DFT (PBEsol) gives monoclinic Rb6AlSb3 (space group P2_1/m, No. 11) a computed widest gap in the density of states around E_F of 0.364 eV and a computed HOMO-LUMO energy gap ΔE_HL of 0.364 eV. GAM gives a Li(Ti) center (12-fold site) in tetragonal Ti5Se4 (space group I4/m, No. 87) (4% Li-doped) an electronic density of states near the Fermi level (within about 0.4 eV) of 0.727 states/eV per atom.